r2SCAN on HSE06 geometries predicts that a tantalum–oxygen defect pair (Ta$_\text{Hf}$–O$_\text{i}$) in ordered Hf$_{0.5}$Zr$_{0.5}$O$_2$ (No. 7) (polar orthorhombic phase, Hf and Zr in alternate (001) planes, charge -2, spin 1/2, about C1 symmetry, nucleus: O with 1 Ta at 2.12 Å, 2 Zr at 2.17 to 2.21 Å and 1 Hf at 2.27 Å, 2.12 Å from the atom with the most spin) has an oxygen-17 quadrupole coupling constant (QCC) of 1.42 MHz and a spin-up minus spin-down electron count in the atom's Voronoi cell of 0.032 electrons.

r2SCAN on HSE06 geometries gives Ca on Al's site next to Si on Al's site in alpha-Al2O3 (R-3c) (charge +1, spin 1/2, about C1 symmetry, nucleus: O with 3 Al at 1.86 to 1.94 Å, 1 O at 2.12 Å and 1 Ca at 2.13 Å, 2.12 Å from the atom with the most spin) an oxygen-17 quadrupole coupling constant (QCC) of -5.78 MHz and a spin-up minus spin-down electron count in the atom's Voronoi cell of 0.401 electrons.

HSE06 hybrid DFT gives an aluminum–hydrogen defect pair (Al$_\text{Ti}$–H$_\text{i}$) in rutile titania (charge +1, spin 1/2, about C1 symmetry, nucleus: O with 2 Ti at 1.85 to 2.06 Å and 1 Al at 1.95 Å, 2.68 Å from the atom with the most spin) (remark: the sign means little, as η is near 1) an oxygen-17 quadrupole coupling constant (QCC) of -1.94 MHz and a η of 0.97.

r2SCAN on HSE06 geometries predicts that an arsenic–fluorine defect pair (AsGe–FO) in rutile germania (No. 136) (charge +1, spin 1/2, about Cs symmetry, nucleus: O with 2 Ge at 1.88 to 1.89 Å and 1 As at 1.93 Å, 1.93 Å from the atom with the most spin, mean of 2 alike) (remark: this charge is never the stable one) has an oxygen-17 quadrupole coupling constant (QCC) of 8.09 MHz and a spin-up minus spin-down electron count in the atom's Voronoi cell of 0.095 electrons.

r2SCAN on HSE06 geometries gives a germanium–nitrogen defect pair (GeGa–NO) in β-gallium(III) oxide (charge +1, spin 1/2, on the Ga site with 4 O at a mean 1.84 Å and the O site with 3 Ga at a mean 1.87 Å, about C1 symmetry, nucleus: O with 3 Ga at 1.85 to 1.95 Å, 2.66 Å from the atom with the most spin) an oxygen-17 quadrupole coupling constant (QCC) of 4.90 MHz and a spin-up minus spin-down electron count in the atom's Voronoi cell of 0.075 electrons.

r2SCAN on HSE06 geometries gives an iridium atom occupying a hafnium lattice site (IrHf) in monoclinic hafnia (charge 0, spin 1/2, about C1 symmetry, nucleus: O with 1 Ir at 2.09 Å and 3 Hf at 2.17 to 2.29 Å, 2.09 Å from the atom with the most spin) an oxygen-17 quadrupole coupling constant (QCC) of -4.18 MHz and a spin-up minus spin-down electron count in the atom's Voronoi cell of 0.043 electrons.

r2SCAN on HSE06 geometries gives a niobium–fluorine defect pair (Nb$_\text{Zr}$–F$_\text{i}$) in monoclinic zirconium dioxide (charge -1, spin 1/2, about C1 symmetry, nucleus: O with 3 Zr at 2.16 to 2.24 Å and 1 Nb at 2.24 Å, 2.24 Å from the atom with the most spin) an oxygen-17 quadrupole coupling constant (QCC) of 0.35 MHz and a spin-up minus spin-down electron count in the atom's Voronoi cell of 0.025 electrons.